{"formula": "NiCu₆Ge (nickel copper germanide)", "sg": "P4/mmm", "case": "(112) slab", "xc": "r2SCAN", "r²SCAN adsorption energy E_ads of molecularly adsorbed H₂ [eV]": -0.61}
{"formula": "(001) Mg₁₈Ni₈ZnGaSb₈Te₁₂ surface", "sg": "Pm", "xc": "r2SCAN", "r²SCAN adsorption energy E_ads of molecularly adsorbed H₂ [eV]": -0.48}
{"formula": "(102) La₆GeTe₇ surface", "sg": "P2₁", "xc": "r2SCAN", "r²SCAN adsorption energy E_ads of molecularly adsorbed H₂ [eV]": -0.16}
{"formula": "Ca₃InAs₃ (calcium indium arsenide)", "sg": "Pnma", "case": "(010) slab", "xc": "r2SCAN", "r²SCAN adsorption energy E_ads of molecularly adsorbed H₂ [eV]": -0.12}
{"formula": "Bi8S3", "sg": "R-3m", "case": "(01-111) surface", "xc": "r2SCAN", "r²SCAN adsorption energy E_ads of molecularly adsorbed H₂ [eV]": -0.06}
{"formula": "(011) Sr₃O₂Te surface", "sg": "Immm", "xc": "r2SCAN", "r²SCAN adsorption energy E_ads of molecularly adsorbed H₂ [eV]": -0.09}
{"formula": "TaMoO₄ (tantalum molybdenum oxide)", "sg": "P1̄", "case": "(100) slab", "xc": "r2SCAN", "r²SCAN adsorption energy E_ads of molecularly adsorbed H₂ [eV]": -0.42}
{"formula": "ScHfTaO6", "sg": "P42nm", "case": "(110) surface", "xc": "r2SCAN", "r²SCAN adsorption energy E_ads of molecularly adsorbed H₂ [eV]": -0.25}